{"compound": "Ca+Ta co-substituted rocksalt AlN (cation-site fractions: 16.7% Ca, 8.33% Ta)", "system": "0 GPa, Al36Ca8Ta4N48 quasirandom supercell, single configuration", "method": "r2SCAN+rVV10", "remark": "this method missed its lab check", "E − Ewz [meV per formula unit]": 259.4}
{"compound": "Ge-doped rocksalt Al0.67Sc0.33N with Ge on 18.8% of cation sites and charge-compensating cation vacancies on 6.25%", "system": "0 GPa, Al20Sc16Ge9N48 quasirandom supercell, single configuration", "method": "DFT (PBEsol)", "remark": "the same calculation in r2SCAN+rVV10 missed its lab check", "E − Ewz [meV per formula unit]": 69.7}
{"compound": "rock-salt GaN doped with 25 at.% Y (cation basis)", "system": "0 GPa, Ga36Y12N48 quasirandom supercell, single configuration", "method": "HSE06 on r2SCAN+rVV10 geometries", "remark": "the same calculation in r2SCAN+rVV10 missed its lab check", "E − Ewz [meV per formula unit]": 573.0}
{"compound": "sphalerite-structure Al0.75Sc0.25N:(Zn,Si) with 8.33 at.% Zn and 8.33 at.% Si relative to all cations", "system": "0 GPa, Al28Sc12Si4Zn4N48 quasirandom supercell, single configuration", "method": "DFT (PBEsol)", "remark": "not checked against measurements", "E − Ewz [meV per formula unit]": 86.4}
{"compound": "layered hexagonal Al0.75Sc0.25N doped with 50 cat% Ga, held flat", "system": "0 GPa, Ga24Sc12Al12N48 quasirandom supercell, single configuration", "method": "HSE06 on r2SCAN+rVV10 geometries", "remark": "not checked against measurements", "E − Ewz [meV per formula unit]": 240.1}
{"compound": "zinc blende Al0.75Sc0.25N with Gd on 8.33% of the cation sites", "system": "stress-free, one quasi-random Al32Sc12Gd4N48 cell", "method": "r2SCAN+rVV10", "remark": "not checked against measurements", "E − Ewz [meV per formula unit]": 114.4}
{"compound": "AlN:Mg,Ti (8.33 and 8.33 cat%, respectively), layered hexagonal structure with the layers fixed flat", "system": "0 GPa, Al40Mg4Ti4N48 quasirandom supercell, single configuration", "method": "DFT (PBEsol)", "remark": "not checked against measurements", "E − Ewz [meV per formula unit]": 101.3}
{"compound": "zinc blende ZnO with Cd on 4.17% of the cation sites", "system": "stress-free, one quasi-random Zn46Cd2O48 cell", "method": "r2SCAN meta-GGA", "remark": "not checked against measurements", "E − Ewz [meV per formula unit]": 18.1}
{"compound": "zinc blende AlN with Be on 12.5% of the cation sites and compensating vacancies on 4.17% of the N sites", "system": "stress-free, one quasi-random Al42Be6N46 cell", "method": "DFT (PBEsol)", "remark": "not checked against measurements", "E − Ewz [meV per formula unit]": 78.6}
{"compound": "column-ordered Mg-substituted ZnO (25% of cations, whole columns along c) in the layered hexagonal structure with the buckling fixed at zero", "system": "Zn36Mg12O48 supercell, zero stress", "method": "r2SCAN meta-GGA", "remark": "not checked against measurements", "E − Ewz [meV per formula unit]": 72.9}
{"compound": "Ca+Zr co-substituted rocksalt GaN (cation-site fractions: 16.7% Ca, 16.7% Zr)", "system": "0 GPa, Ga32Ca8Zr8N48 quasirandom supercell, single configuration", "method": "HSE06 on r2SCAN+rVV10 geometries", "remark": "the same calculation in r2SCAN+rVV10 missed its lab check", "E − Ewz [meV per formula unit]": 417.2}
{"compound": "cation-anion co-doped bulk Al0.67Sc0.33N in the graphite-like hexagonal phase (sheets held planar, Ca replacing 8.33% of cations and O replacing 8.33% of anions)", "system": "0 GPa, Al28Sc16Ca4N44O4 quasirandom supercell, single configuration", "method": "DFT-LDA", "remark": "not checked against measurements", "E − Ewz [meV per formula unit]": 55.1}
{"compound": "layered hexagonal (held flat) GaN with Ti on 12.5% of the cation sites and compensating vacancies on 4.17% of the cation sites", "system": "stress-free, one quasi-random Ga40Ti6N48 cell", "method": "r2SCAN meta-GGA", "remark": "not checked against measurements", "E − Ewz [meV per formula unit]": 343.3}
{"compound": "sphalerite-structure AlN:(Mg,Ta) with 8.33 at.% Mg and 4.17 at.% Ta relative to all cations", "system": "0 GPa, Al42Mg4Ta2N48 quasirandom supercell, single configuration", "method": "HSE06 on r2SCAN+rVV10 geometries", "remark": "not checked against measurements", "E − Ewz [meV per formula unit]": 98.9}
{"compound": "Al0.67Sc0.33N, layered hexagonal, buckling suppressed by constraint, Hf dopant on 6.25% and compensating V_cation on 2.08% of cation sites", "system": "0 GPa, Al28Sc16Hf3N48 quasirandom supercell, single configuration", "method": "DFT-LDA", "remark": "not checked against measurements", "E − Ewz [meV per formula unit]": 9.8}
{"compound": "AlN, layered hexagonal, buckling suppressed by constraint, Hf dopant on 12.5% and compensating V_cation on 4.17% of cation sites", "system": "0 GPa, Al40Hf6N48 quasirandom supercell, single configuration", "method": "r2SCAN meta-GGA", "remark": "not checked against measurements", "E − Ewz [meV per formula unit]": 145.8}
{"compound": "rock salt Al0.75Sc0.25N with Ga on 16.7% of the cation sites", "system": "stress-free, one quasi-random Al28Sc12Ga8N48 cell", "method": "DFT-LDA", "remark": "the same calculation in r2SCAN+rVV10 missed its lab check", "E − Ewz [meV per formula unit]": 152.4}
{"compound": "zinc blende Al0.83Sc0.17N doped with 8.33% Ga on the cation sites", "system": "0 GPa, Al36Sc8Ga4N48 quasirandom supercell, single configuration", "method": "r2SCAN+rVV10", "remark": "not checked against measurements", "E − Ewz [meV per formula unit]": 69.2}
{"compound": "rock salt AlN with Zn on 12.5% of the cation sites and Ti on 12.5% of the cation sites", "system": "stress-free, one quasi-random Al36Zn6Ti6N48 cell", "method": "r2SCAN+rVV10", "remark": "this method missed its lab check", "E − Ewz [meV per formula unit]": 245.4}
{"compound": "sphalerite-structure GaN:(Zn,Ta) with 33.3 at.% Zn and 16.7 at.% Ta relative to all cations", "system": "0 GPa, Ga24Zn16Ta8N48 quasirandom supercell, single configuration", "method": "DFT-LDA", "remark": "not checked against measurements", "E − Ewz [meV per formula unit]": 30.8}
{"compound": "cubic (zinc blende) Al0.75Sc0.25N with 12.5 cation% substitutional Zn and compensating N vacancies (4.17% of N sites)", "system": "0 GPa, Al30Sc12Zn6N46 quasirandom supercell, single configuration", "method": "HSE06 on r2SCAN+rVV10 geometries", "remark": "not checked against measurements", "E − Ewz [meV per formula unit]": 77.4}
{"compound": "AlN:Zn,Ta (8.33 and 4.17 cat%, respectively), layered hexagonal structure with the layers fixed flat", "system": "0 GPa, Al42Zn4Ta2N48 quasirandom supercell, single configuration", "method": "HSE06 on r2SCAN+rVV10 geometries", "remark": "not checked against measurements", "E − Ewz [meV per formula unit]": 206.7}
{"compound": "sphalerite-structure ZnO:(Na,Sc) with 4.17 at.% Na and 4.17 at.% Sc relative to all cations", "system": "0 GPa, Zn44Na2Sc2O48 quasirandom supercell, single configuration", "method": "DFT (PBEsol)", "remark": "not checked against measurements", "E − Ewz [meV per formula unit]": 26.3}
{"compound": "sphalerite-structure GaN:(Mg,Nb) with 16.7 at.% Mg and 8.33 at.% Nb relative to all cations", "system": "0 GPa, Ga36Mg8Nb4N48 quasirandom supercell, single configuration", "method": "r2SCAN+rVV10", "remark": "not checked against measurements", "E − Ewz [meV per formula unit]": 79.8}
{"compound": "Ca+Ti co-substituted rocksalt GaN (cation-site fractions: 4.17% Ca, 4.17% Ti)", "system": "0 GPa, Ga44Ca2Ti2N48 quasirandom supercell, single configuration", "method": "DFT (PBEsol)", "remark": "the same calculation in r2SCAN+rVV10 missed its lab check", "E − Ewz [meV per formula unit]": 721.3}
{"compound": "layered hexagonal Al0.67Sc0.33N doped with 8.33 cat% Gd, held flat", "system": "0 GPa, Al28Sc16Gd4N48 quasirandom supercell, single configuration", "method": "r2SCAN meta-GGA", "remark": "not checked against measurements", "E − Ewz [meV per formula unit]": 115.1}
{"compound": "zinc blende AlN doped with 41.7% Y on the cation sites", "system": "0 GPa, Al28Y20N48 quasirandom supercell, single configuration", "method": "DFT-LDA", "remark": "not checked against measurements", "E − Ewz [meV per formula unit]": 101.1}
{"compound": "rock-salt AlN doped with 25 at.% Y (cation basis)", "system": "0 GPa, Al36Y12N48 quasirandom supercell, single configuration", "method": "r2SCAN+rVV10", "remark": "this method missed its lab check", "E − Ewz [meV per formula unit]": 379.2}
{"compound": "Hf-doped rocksalt Al0.75Sc0.25N with Hf on 12.5% of cation sites and charge-compensating cation vacancies on 4.17%", "system": "0 GPa, Al28Sc12Hf6N48 quasirandom supercell, single configuration", "method": "r2SCAN meta-GGA", "remark": "the same calculation in r2SCAN+rVV10 missed its lab check", "E − Ewz [meV per formula unit]": 95.8}
{"compound": "cubic (zinc blende) Al0.67Sc0.33N with 18.8 cation% substitutional Be and compensating N vacancies (6.25% of N sites)", "system": "0 GPa, Al23Sc16Be9N45 quasirandom supercell, single configuration", "method": "HSE06 on r2SCAN+rVV10 geometries", "remark": "not checked against measurements", "E − Ewz [meV per formula unit]": 113.3}
{"compound": "rock salt Al0.67Sc0.33N with Y on 2.08% of the cation sites", "system": "stress-free, one quasi-random Al31Sc16YN48 cell", "method": "r2SCAN meta-GGA", "remark": "the same calculation in r2SCAN+rVV10 missed its lab check", "E − Ewz [meV per formula unit]": 157.6}
{"compound": "beryllium- and oxygen-doped cubic rocksalt AlN (4.17% of cation sites and 4.17% of anion sites, respectively)", "system": "0 GPa, Al46Be2N46O2 quasirandom supercell, single configuration", "method": "HSE06 on r2SCAN+rVV10 geometries", "remark": "the same calculation in r2SCAN+rVV10 missed its lab check", "E − Ewz [meV per formula unit]": 300.7}